Computed values

In2PSb (P-4m2)
functional: DFT-LDA
remark: doubtful
Hill-averaged shear modulus GH: 24.71 GPa
E_VRH: 64.67 GPa
elastic constant C11: 91.50 GPa
elastic constant C12: 33.64 GPa
elastic constant C13: 44.03 GPa
elastic constant C33: 81.16 GPa